When Zr2CuAu3 (P4mm) is calculated with r2SCAN, the N(E) within ~0.2 eV of E_F is 0.524 states/eV per atom. We ran r2SCAN on ScTi4Tl5 (P4/mmm) and found that its N(E) within ~0.2 eV of E_F is 0.656 states/eV per atom, its DOS spin polarization near E_F is -24.07 % and its highest spin moment of any atom is 0.500 Bohr magnetons. We ran r2SCAN on Ta3WSe6 (R3) (remark: doubtful: the average over energy may be far from the value at the Fermi level itself, and can even change the other way) and found that its N(E) within ~0.2 eV of E_F is 0.587 states/eV per atom. We ran PBEsol on CaAg2Si2 (I4/mmm) (+2.4% biaxial strain in the (100) plane) and found that its N(E) within ~0.2 eV of E_F is 0.291 states/eV per atom, its strain energy is 11.51 meV atom⁻¹ and its average in-plane stress (tensile positive) is 3.916 GPa. When K2Cu (P6/mmm) is calculated with LAK, the N(E) within ~0.2 eV of E_F is 0.392 states/eV per atom and the ⟨v_F⟩ is 6.420 10⁵ m/s. We ran PBEsol+SOC on V2CoNi2Si4 (P3m1) and found that its N(E) within ~0.2 eV of E_F is 0.595 states/eV per atom, its highest spin moment of any atom is 0.561 Bohr magnetons and its largest orbital moment magnitude on any atom is 0.017 Bohr magnetons. We ran PBEsol on Rb4Al5In (Imm2) (under biaxial strain of +1% in the (001) plane) and found that its N(E) within ~0.2 eV of E_F is 0.097 states/eV per atom, its strain energy is 1.054 meV atom⁻¹ and its average in-plane stress (tensile positive) is 0.533 GPa. We ran PBEsol on Hg3SnSe2Te2 (P4/mmm) and found that its N(E) within ~0.2 eV of E_F is 0.400 states/eV per atom. When MoRu3Ni2 (Amm2) (uniaxially strained by -1% along [100]) is calculated with PBEsol, the N(E) within ~0.2 eV of E_F is 1.020 states/eV per atom, the strain energy is 1.858 meV atom⁻¹ and the uniaxial stress (+ tensile, − compressive) is -4.332 GPa. When KOsOCl4 (C2/m) (-1.6% uniaxial strain along [010]) is calculated with rev-vdW-DF2, the N(E) within ~0.2 eV of E_F is 0.672 states/eV per atom, the DOS spin polarization near E_F is -47.19 %, the highest spin moment of any atom is 0.489 Bohr magnetons, the strain energy is 4.511 meV atom⁻¹ and the uniaxial stress (+ tensile, − compressive) is -4.001 GPa. When Zr2PdMn3Al2 (P3m1) (spin-restricted) is calculated with HSE06, the N(E) within ~0.2 eV of E_F is 0.518 states/eV per atom and the ΔE vs. FM start is 2026 meV per Mn atom. When Sc4BiS3 (I4/mmm) (-2% uniaxial strain along [110]) is calculated with LDA, the N(E) within ~0.2 eV of E_F is 0.488 states/eV per atom. When TaTiN (P4/nmm) is calculated with LDA, the N(E) within ~0.2 eV of E_F is 0.935 states/eV per atom. We ran r2SCAN on Nb3Pt (Pm-3n) (with the lattice vectors of Hf3Pt) and found that its N(E) within ~0.2 eV of E_F is 1.403 states/eV per atom. We ran TPSS on AlNbCN (P-6m2) and found that its N(E) within ~0.2 eV of E_F is 0.441 states/eV per atom. When Ni2AgCu5 (Pmm2) is calculated with PBEsol, the N(E) within ~0.2 eV of E_F is 0.506 states/eV per atom. When NbMo (C2/m) is calculated with HSEsol, the N(E) within ~0.2 eV of E_F is 0.492 states/eV per atom, the G_H is 80.22 GPa, the Hill Young's modulus E_H is 216.6 GPa, the Poisson's ratio (Hill) is 0.350, the polycrystalline longitudinal sound velocity is 5.989 km/s and the speed of sound (shear waves, polycrystal) is 2.876 km/s. When Ti5Pd2 (I4/mmm) is calculated with mBEEF, the N(E) within ~0.2 eV of E_F is 1.156 states/eV per atom. Experiment gives unstrained Fe (γ (fcc), Fm-3m) an ordered moment of 0.7 μB (for Fe, approximate, metastable γ-Fe at low temperature). We ran LDA on fcc iron (Fm-3m) (uniaxially strained by -0.5% along [110]) and found that its N(E) within ~0.2 eV of E_F is 1.303 states/eV per atom, its ⟨v_F⟩ is 3.181 10⁵ m/s, its DOS spin polarization near E_F is -14.74 % and its highest spin moment of any atom is 2.330 Bohr magnetons. We ran HSE06 on CaCu4P2 (R-3m) and found that its N(E) within ~0.2 eV of E_F is 0.114 states/eV per atom. We ran SCAN on AuCu3 (I4/mmm) and found that its N(E) within ~0.2 eV of E_F is 0.277 states/eV per atom and its ⟨v_F⟩ is 10.56 10⁵ m/s. When Sc2TiIn (P4/mmm) (with the lattice vectors of Sc2ZrIn) is calculated with WC, the N(E) within ~0.2 eV of E_F is 1.278 states/eV per atom and the ⟨v_F⟩ is 2.608 10⁵ m/s. We ran PBEsol on MnNi3Te2Se2 (Cmm2) and found that its N(E) within ~0.2 eV of E_F is 0.579 states/eV per atom, its G_H is 22.75 GPa, its Hill Young's modulus E_H is 60.21 GPa, its Poisson's ratio (Hill) is 0.323, its polycrystalline longitudinal sound velocity is 3.601 km/s and its speed of sound (shear waves, polycrystal) is 1.840 km/s. We ran HSEsol on CrRu2Rh6 (C2/m) and found that its N(E) within ~0.2 eV of E_F is 0.732 states/eV per atom.